When VTiSi4 in P2/c is calculated with DFT-LDA, the formation energy is -0.60 eV per atom.
When Zn2CuIrLu4 in R-3m is calculated with GGA-PBEsol, the formation energy is -0.49 eV per atom.
We ran GGA-PBEsol on Cr2NiMgO8 in C2/m and found that its formation energy is -1.84 eV per atom.
We ran optB88-vdW on ZnTi2Si in Pmmm (remark: doubtful: it includes the strain energy of another functional's geometry) and found that its formation energy is -0.38 eV per atom.